r2SCAN run on orthorhombic TiGeRuO6 (space group No. 35) finished: largest atomic moment = 1.03 μB, magnetisation = 0.00 T, size of the spin polarisation at Fermi level = 3 %